Task: estimate the SevenNet-0 (machine-learned potential) result for HgSbP (R3m, No. 160) (remark: doubtful: it relaxed to a cell whose proportions differ from the given one's by over 8%).
Answer: average volume per atom 29.0 Å3/atom

Experimentally, unstrained Mn3Ge (D0_22, I4/mmm) has a saturation moment per atom of 0.23 μB (298 K, composition Mn3.4Ge).
Q: What does DFT-r2SCAN give for Mn₃Ge (Pm3̄m, No. 221) (+1.5% shear deformation between [001] and [110])?
A: The magnetic moment per atom is 2.31 μ_B/atom.

Task: estimate the PET-OMat-S (machine-learned potential) result for Ti₂MnFeIr₂Al₂ (P4̄m2, No. 115).
Answer: compression modulus 204 GPa

Task: estimate the DFT-r2SCAN result for Cr₃Se₄ (R3̄, No. 148).
Answer: enthalpy of formation -0.39 eV/atom

Q: What does PET-OMat-S (machine-learned potential) give for Zr₆Cr (R3̄, No. 148)?
A: The enthalpy of formation is 0.14 eV/atom.

Q: What does r2SCAN+SOC give for Y₅O₇ (C2/m, No. 12) (+1.5% [010] uniaxial strain)?
A: The calculated VBM–CBM gap is 0.00 eV.

Q: What does DFT-HSE06 give for CdAl₄P₄S (R3m, No. 160)?
A: The mass per unit volume is 2.941 g/cm³, the nearest-neighbor distance averaged over all atoms is 2.367 Å, the lattice parameter a is 3.899 Å, the lattice constant c is 48.41 Å and the mean S-site bond distance (CN = 4) is 2.476 Å.

Q: What does MACE-MPA-0 (machine-learned potential) give for MnPd₄Cu₃Ni (Fmm2, No. 42) (under an applied pressure of 2 GPa)?
A: The average volume per atom is 13.6 Å3/atom.

Q: What does DFT-PBEsol give for Ga2SeSTe (Cc) (+1.5% shear strain between [010] and [001]) (remark: doubtful)?
A: The CBM effective mass is 0.35 m_e.

Task: estimate the Hartree-Fock result for Rb₂SnPbAsBi (Cm, No. 8) (remark: doubtful: it includes the strain energy of another functional's geometry).
Answer: energy measured from that of the P3m1 ordering with an unlike-pair fraction of 0% 2.232 meV atom⁻¹

Task: estimate the DFT-PBEsol result for ordered BeZnS₁.₅Se₀.₅ (P3m1, No. 156) (remark: without LO-TO splitting).
Answer: top zone-centre optical mode 603 cm⁻¹

Q: What does DFT (LDA) give for Heusler TiCo₂Al (+3% [001] uniaxial strain, lateral dimensions fixed) (remark: doubtful)?
A: The elastic strain energy is 8.543 meV atom⁻¹ and the applied uniaxial stress (σ > 0 for tension) is 6.684 GPa.

Task: estimate the DFT-HSE06 result for PtAg₂CuIn₂ (P3m1, No. 156).
Answer: calculated VBM–CBM gap 0.00 eV

Task: estimate the DFT-PBEsol result for ordered Zn₀.₂Hg₀.₈Se₀.₂Te₀.₈ (Imm2, No. 44).
Answer: enthalpy of formation -0.19 eV/atom

Task: estimate the SOGGA11 result for Al8AsP3Sb4 (C2).
Answer: directional harmonic mean hole mass ⟨1/mh*⟩⁻¹ 0.297 m_e

Q: What does MACE-MPA-0 (machine-learned potential) give for Fe₃CoPt₂Ni₂ (Pmmm, No. 47) (+0.75% [100] uniaxial strain)?
A: The elastic strain energy is 0.348 meV atom⁻¹ and the applied uniaxial stress (σ > 0 for tension) is 1.165 GPa.

Task: estimate the evGW0@r2SCAN result for ordered Tl₂Cd₀.₅Hg₀.₅SiSe₄ (P4̄2m, No. 111) (remark: doubtful).
Answer: absorption index k at 589 nm 0.013

Q: What does rVV10 give for C16H22O8 (P-1)?
A: The enthalpy of formation is -0.45 eV/atom.

Task: estimate the DFT-PBEsol result for ordered In₀.₇₅Ga₀.₂₅P (Amm2, No. 38) ((001) in-plane biaxial strain of +2.25%, no out-of-plane cell relaxation) (remark: without LO-TO splitting).
Answer: top zone-centre optical mode 321 cm⁻¹

Q: What does DFT-r2SCAN give for ordered SrZr₀.₅Ti₀.₅O₃ (P4/mmm, No. 123)?
A: The enthalpy of formation is -3.52 eV/atom.

Q: What does MACE-MPA-0 (machine-learned potential) give for ordered Ba₀.₅Sr₀.₅Sc₂O₄ (P1, No. 1)?
A: The compression modulus is 43 GPa.

Task: estimate the N12 result for Hf2SiGeO8 (Pmma).
Answer: CBM effective mass 0.47 m_e

Q: What does DFT-r2SCAN give for GeTiO₃ (P4mm, No. 99)?
A: The directional harmonic mean hole mass ⟨1/mh*⟩⁻¹ is 0.650 m_e.

Task: estimate the r2SCAN+D3(BJ) result for BiSb₃S₃ (R3̄m, No. 166) ((0001) in-plane biaxial strain of -2%).
Answer: ε⊥ (normal to the (0001) plane) 3.483 %